## stannite-type FeCu₂GeSe₄
DFT (r2SCAN) results
volume: 21.6 Å³/atom

## TlBa2FeO5 (C2/c)
r2SCAN+U results
volume: 16.8 Å³/atom